{"formula": "CaRhN (calcium rhodium nitride)", "sg": "P4/mmm", "xc": "DFT (r2SCAN)", "principal EFG component V_zz at the N site [×10²¹ V/m²]": -4.12, "η_Q(N)": 0.00, "absolute value of the nuclear quadrupole coupling constant of nitrogen [MHz]": 2.04, "highest nuclear quadrupole resonance frequency of nitrogen [MHz]": 1.53}
{"formula": "stannite-type Cu₂FeGeSe₄", "xc": "DFT (r2SCAN)", "principal EFG component V_zz at the Ge site [×10²¹ V/m²]": 0.61, "η_Q(Ge)": 0.12, "absolute value of the nuclear quadrupole coupling constant of germanium [MHz]": 2.90, "highest nuclear quadrupole resonance frequency of germanium [MHz]": 0.483, "principal EFG component V_zz at the Se site [×10²¹ V/m²]": 27.9, "η_Q(Se)": 0.07}
{"formula": "Pt2Cu5Ge", "sg": "Pbam", "xc": "DFT (r2SCAN)", "principal EFG component V_zz at the Ge site [×10²¹ V/m²]": 7.20, "η_Q(Ge)": 0.16, "absolute value of the nuclear quadrupole coupling constant of germanium [MHz]": 34.1, "highest nuclear quadrupole resonance frequency of germanium [MHz]": 5.68}
{"formula": "CaRh₄Si₂ (calcium rhodium silicide)", "sg": "P4₂/mnm", "xc": "DFT (r2SCAN)", "principal EFG component V_zz at the Ca site [×10²¹ V/m²]": -2.04, "η_Q(Ca)": 0.85, "absolute value of the nuclear quadrupole coupling constant of calcium [MHz]": 2.01, "highest nuclear quadrupole resonance frequency of calcium [MHz]": 0.398, "principal EFG component V_zz at the Rh site [×10²¹ V/m²]": -5.93, "η_Q(Rh)": 0.28}
{"formula": "Co₄InO₈ (cobalt indium oxide)", "sg": "C2/m", "xc": "r2SCAN+U", "principal EFG component V_zz at the In site [×10²¹ V/m²]": -9.51, "η_Q(In)": 0.49, "absolute value of the nuclear quadrupole coupling constant of indium [MHz]": 178, "highest nuclear quadrupole resonance frequency of indium [MHz]": 29.0}
{"formula": "Pt5AgZn6", "sg": "Cmmm", "xc": "DFT (r2SCAN)", "principal EFG component V_zz at the Ag site [×10²¹ V/m²]": 9.58, "η_Q(Ag)": 0.12}
{"formula": "Fr2BiCuCl6", "sg": "Fm-3m", "xc": "r2SCAN+rVV10", "principal EFG component V_zz at the Fr site [×10²¹ V/m²]": 0.00, "principal EFG component V_zz at the Bi site [×10²¹ V/m²]": 0.00, "principal EFG component V_zz at the Cu site [×10²¹ V/m²]": 0.00, "principal EFG component V_zz at the Cl site [×10²¹ V/m²]": 13.1, "η_Q(Cl)": 0.00, "absolute value of the nuclear quadrupole coupling constant of chlorine [MHz]": 25.9}
{"formula": "RbNa₂NbO₄ (rubidium sodium niobium oxide)", "sg": "I4̄2m", "xc": "DFT (r2SCAN)", "principal EFG component V_zz at the O site [×10²¹ V/m²]": -0.54, "η_Q(O)": 0.06, "absolute value of the nuclear quadrupole coupling constant of oxygen [MHz]": 0.333, "highest nuclear quadrupole resonance frequency of oxygen [MHz]": 0.100}
{"formula": "Sc₁₁Pd₄Au₉ intermetallic", "sg": "Cmmm", "xc": "DFT (r2SCAN)", "principal EFG component V_zz at the Pd site [×10²¹ V/m²]": 9.20, "η_Q(Pd)": 0.34, "absolute value of the nuclear quadrupole coupling constant of palladium [MHz]": 147, "highest nuclear quadrupole resonance frequency of palladium [MHz]": 43.1}
{"formula": "FrK₂TaTe₄ (francium potassium tantalum telluride)", "sg": "I4̄2m", "xc": "r2SCAN+rVV10", "principal EFG component V_zz at the Ta site [×10²¹ V/m²]": 0.106, "η_Q(Ta)": 0.00, "absolute value of the nuclear quadrupole coupling constant of tantalum [MHz]": 8.11, "highest nuclear quadrupole resonance frequency of tantalum [MHz]": 1.74, "principal EFG component V_zz at the Te site [×10²¹ V/m²]": 3.06, "η_Q(Te)": 0.17}
{"formula": "Mn₂Rh₉Cu intermetallic", "sg": "P4/mmm", "xc": "DFT (r2SCAN)", "principal EFG component V_zz at the Mn site [×10²¹ V/m²]": -0.61, "η_Q(Mn)": 0.14, "absolute value of the nuclear quadrupole coupling constant of manganese [MHz]": 4.89, "highest nuclear quadrupole resonance frequency of manganese [MHz]": 1.46, "principal EFG component V_zz at the Cu site [×10²¹ V/m²]": 0.09, "η_Q(Cu)": 0.33}
{"formula": "Cu6Al", "sg": "R-3", "xc": "DFT (r2SCAN)", "principal EFG component V_zz at the Cu site [×10²¹ V/m²]": 1.43, "η_Q(Cu)": 0.70, "absolute value of the nuclear quadrupole coupling constant of copper [MHz]": 7.61, "highest nuclear quadrupole resonance frequency of copper [MHz]": 4.11, "principal EFG component V_zz at the Al site [×10²¹ V/m²]": -0.20, "η_Q(Al)": 0.00}
{"formula": "Mg₃Fe₃O₈ (magnesium iron oxide)", "sg": "R3̄m", "xc": "r2SCAN+U", "principal EFG component V_zz at the Mg site [×10²¹ V/m²]": -0.99, "η_Q(Mg)": 0.49, "absolute value of the nuclear quadrupole coupling constant of magnesium [MHz]": 4.78, "highest nuclear quadrupole resonance frequency of magnesium [MHz]": 1.37}
{"formula": "AsLaSe", "sg": "P2₁/m", "xc": "r2SCAN+rVV10", "principal EFG component V_zz at the La site [×10²¹ V/m²]": 4.31, "η_Q(La)": 0.79, "absolute value of the nuclear quadrupole coupling constant of lanthanum [MHz]": 21.5, "highest nuclear quadrupole resonance frequency of lanthanum [MHz]": 4.29, "principal EFG component V_zz at the As site [×10²¹ V/m²]": -33.3, "η_Q(As)": 0.30}
{"formula": "Co₃Ga₂Al₂ intermetallic", "sg": "R3̄m", "xc": "DFT (r2SCAN)", "principal EFG component V_zz at the Ga site [×10²¹ V/m²]": -5.37, "η_Q(Ga)": 0.17, "absolute value of the nuclear quadrupole coupling constant of gallium [MHz]": 22.2, "highest nuclear quadrupole resonance frequency of gallium [MHz]": 11.1, "principal EFG component V_zz at the Al site [×10²¹ V/m²]": 1.66, "η_Q(Al)": 0.01}
{"formula": "CaRh4As3", "sg": "P4/mmm", "xc": "DFT (r2SCAN)", "principal EFG component V_zz at the Ca site [×10²¹ V/m²]": -1.21, "η_Q(Ca)": 0.00, "absolute value of the nuclear quadrupole coupling constant of calcium [MHz]": 1.20, "highest nuclear quadrupole resonance frequency of calcium [MHz]": 0.256, "principal EFG component V_zz at the Rh site [×10²¹ V/m²]": -0.40, "η_Q(Rh)": 0.81}